Simulation summary

Task: estimate the PBE0 result for Te substituting for Mg in zinc-blende MgSe (F-43m) (1 in 27).
Answer: calculated widest gap in the density of states around EF 2.727 eV and calculated HOMO-LUMO gap 2.727 eV
As measured, undoped MgSe (zinc blende, F-43m) has a band gap of 4.05 eV (300 K).

Q: What does r2SCAN+rVV10 give for a Te substitutional on S (site 1 of 3) in ordered Mg0.5Zn0.5S0.75Se0.25 (Pm) (on 1 of 12 sublattice sites)?
A: The calculated widest gap in the density of states around EF is 2.812 eV and the calculated HOMO-LUMO gap is 2.812 eV.

Q: What does DFT-HSE06 give for ordered Sr0.5Ca0.5Y2S4 (R3m)?
A: The calculated widest gap in the density of states around EF is 3.480 eV and the calculated HOMO-LUMO gap is 3.480 eV.

Task: estimate the DFT (LDA) result for a Zn substitutional on Al in ordered Sc0.5In0.25Al0.25N (Cmmm) (on 1 of 6 sublattice sites).
Answer: calculated widest gap in the density of states around EF 0.852 eV and calculated HOMO-LUMO gap 0.000 eV